DFT-HSE06 run on Ga1 O4 Ta1 (Pna2₁, #33), (010) surface, 4.6 Å thick film finished: theoretical Eg (direct) = 5.059 eV
DFT-HSE06 run on Al5 As3 Sb2 (Imm2, #44), (010) surface, 10.4 Å thick film finished: theoretical Eg (direct) = 1.596 eV
DFT-HSE06 run on Ga1 Mg1 Nb1 Os1 (F4̄3m, #216) finished: theoretical Eg (direct) = 1.404 eV
WC run on F1 Tl1 (Pmmn, #59) finished: theoretical Eg (direct) = 3.510 eV